{"compound": "AgSeVO5", "space_group": "Pbcm", "system": "-0.75% biaxial strain parallel to (100)", "method": "DFT (PBEsol)", "theoretical direct band gap [eV]": 0.438}
{"compound": "Heusler FeCo2Ge", "space_group": "Fm-3m", "method": "DFT-LDA", "Fermi velocity averaged over the Fermi surface [10⁵ m/s]": 2.699, "largest local spin magnetic moment μ_spin [μB]": 2.873}